Simulation summary

With HSE06, we obtain for V_Si near the interface of SiO2 on the polar faces of 4H-SiC (0.7 Å into the 4H-SiC from interface 1, the Si face, (0001), of 4H-SiC against SiO2, at a site bonded to 3 C + 1 O) (remark: one site in one model; the defect moves or rebonds away from this site; includes a wider rearrangement of the stack; its rebonding leaves an atom further out short of a bond; not converged with the cell's size; a broken-symmetry spin state; this method missed its lab check) an effective correlation energy U (charge -1) of -0.45 eV.

With HISS, we obtain for a peroxide-type STH defect (q = +2) in a-InGaZnO (In/Ga/Zn = 1/2/1) (within a few Å of an O site at E_V, initially d(O–Ga) = 1.78 Å, d(O–Zn) = 1.96 Å and d(O–In) = 2.02 Å) (remark: a learned potential made the glass; not checked against measurements, and a related check on crystals missed; a single hole may be bound too weakly; one site in one model; includes a lasting rearrangement of the glass) an effective correlation energy U of -0.63 eV.

Calculations on interstitial molecular O2 in amorphous indium gallium oxide (In:Ga = 1:2) (void-edge site that at charge 0 holds triplet O2 bound end-on to Ga, O–Ga = 2.26 Å, distal O not bonded to a metal) with HSE06 (remark: a learned potential made the glass; not checked against measurements, and a related check on crystals missed; one site in one model) yield an effective correlation energy U of 0.83 eV.

With DD-PBE0, we obtain for the interstitial O2 molecule in InGaZnO4 (amorphous, 3 K/ps cooling) (site next to a void, relaxing at q = 0 to triplet O2 with no O–metal bonds) (remark: a learned potential made the glass; not checked against measurements, and a related check on crystals missed; one site in one model) an effective correlation energy U of 0.32 eV.

Calculations on nitrogen substituting for oxygen in amorphous indium gallium zinc oxide (In:Ga:Zn = 3:1:1) (O site with bonds of 1.86 Å to Ga, 2.06 Å to Zn, and 2.34 and 2.48 Å to In before substitution) with HSE06 (remark: a learned potential made the glass; not checked against measurements, and a related check on crystals missed; a single hole may be bound too weakly; one site in one model) yield an effective correlation energy U of -0.52 eV.

With HSE06, we obtain for a Ge dangling bond (backed by two Si and one Ge) near the interface of SiO2 on relaxed Si0.5Ge0.5(001) (0.9 Å into the Si0.5Ge0.5 from interface 1) (remark: one site in one model; this method failed its lab check on Si and SiC) an effective correlation energy U (charge 0) of 0.71 eV.

With HISS, we obtain for (O2)_i in a-Ga2O3 (site next to a void, relaxing at q = 0 to triplet O2 with no O–metal bonds) (remark: a learned potential made the glass; not checked against measurements, and a related check on crystals missed; one site in one model) an effective correlation energy U of 0.33 eV.

With HSE06 (relaxed in HSE06), we obtain for N on O's site in amorphous In-Ga-Zn oxide (In:Ga:Zn = 1:1:2) (at an O site originally bonded to Zn at 1.97 Å, Zn at 2.07 Å, In at 2.13 Å, In at 2.29 Å) (remark: a learned potential made the glass; not checked against measurements, and a related check on crystals missed; one site in one model) an effective correlation energy U of 0.10 eV.